compound & symmetry & case & method & remark & result \\
\hline
TiCoAl & P63/mmc & - & r²SCAN & - & density of states within about 0.4 eV of the Fermi level 0.329 states/eV per atom \\
CaTi2O4 & Cmcm & Bi substituting for Ca, 1 in 6 & MS0 & - & density of states within about 0.4 eV of the Fermi level 0.396 states/eV per atom \\
TiAl3-type Pd$_{3}$Ta & - & - & GGA-PBEsol & - & density of states within about 0.4 eV of the Fermi level 0.390 states/eV per atom \\
tetragonal Pd$_{5}$Fe$_{4}$ & I4/mmm, tetragonal & Mn atom occupying a Fe lattice site (Mn$_\text{Fe}$), 1/12 substitution & r²SCAN & - & density of states within about 0.4 eV of the Fermi level 0.658 states/eV per atom; spin polarisation near the Fermi level -58.18 %; net spin moment of the cell 43.17 μB; largest spin moment on one atom 4.028 μB \\
orthorhombic NbTe$_{5}$ & Cmcm, orthorhombic & Ta atom occupying a Nb lattice site (Ta$_\text{Nb}$), 1/6 substitution & optB88-vdW & doubtful: the cells may differ in a second way, such as a distortion that only some of them made, so their differences needn't come from the stated change & density of states within about 0.4 eV of the Fermi level 0.437 states/eV per atom \\
Ca6RhPt & Amm2 & neutral Ca vacancy (site 1 of 4), 24-atom cell & TM & - & density of states within about 0.4 eV of the Fermi level 0.622 states/eV per atom \\
tetragonal Ga$_{5}$IrZr & P4/mmm, tetragonal & Ge atom occupying a Ga lattice site (Ge$_\text{Ga}$) (12-fold site), 1/20 substitution & BEEF-vdW & - & density of states within about 0.4 eV of the Fermi level 0.410 states/eV per atom \\
tetragonal Ga$_{2}$InZr$_{2}$ & P4/mbm, tetragonal & Pb atom occupying a Ga lattice site (Pb$_\text{Ga}$), 1/12 substitution & DFT-LDA & - & density of states within about 0.4 eV of the Fermi level 0.538 states/eV per atom \\
monoclinic Au$_{3}$O$_{4}$ & P2$_{1}$/c, monoclinic & Ag atom occupying an Au lattice site (Ag$_\text{Au}$) (site 2 of 2), 1/12 substitution & r²SCAN & - & density of states within about 0.4 eV of the Fermi level 0.318 states/eV per atom \\
tetragonal V$_{2}$Ta$_{2}$GeSi & P4mm, tetragonal & Sb atom occupying a Ge lattice site (Sb$_\text{Ge}$), 1/4 substitution & HSE & - & density of states within about 0.4 eV of the Fermi level 0.446 states/eV per atom \\
tetragonal Zn$_{8}$Cr & I4/mmm, tetragonal & - & GGA-PBEsol & - & density of states within about 0.4 eV of the Fermi level 0.333 states/eV per atom; spin polarisation near the Fermi level 3.22 %; largest spin moment on one atom 2.947 μB \\
rhombohedral Mo$_{3}$Ta$_{2}$ & R$\bar{3}$m, rhombohedral & neutral Ta-on-Mo antisite defect (Ta$_\text{Mo}$) (next to 4 Mo and 4 Ta), supercell size: 35 atoms & MS-PBEl & - & density of states within about 0.4 eV of the Fermi level 0.518 states/eV per atom \\